When CaAl2Ge2 [P-3m1] is calculated with r²SCAN, the occupation n_3p per Al atom is 1.9, the aluminum 3p band centre (filled states only, Fermi level at zero) is -4.82 eV, the occupation n_4s per Ge atom is 1.4, the germanium 4s band centre (filled states only, Fermi level at zero) is -8.84 eV, the occupation n_4p per Ge atom is 3.6 and the germanium 4p band centre (filled states only, Fermi level at zero) is -2.92 eV.